r2SCAN run on YCoAl2 (space group Cmmm) finished: PDOS(EF) of yttrium 4d orbitals per eV per atom of Y = 0.48, PDOS(EF) of cobalt 3d orbitals per eV per atom of Co = 0.53, PDOS(EF) of aluminum 3p orbitals per eV per atom of Al = 0.23